Calculated properties

r2SCAN+rVV10 gives Am1 At3 (space group R-3, #148) a net magnetic moment μ of 1.50 μ_B/atom.

r²SCAN predicts that Co1 Mo1 Ta2 (space group Fm-3m, #225) has an interband ε2 at 3 eV of 26 and an interband ε2 at 5 eV of 14.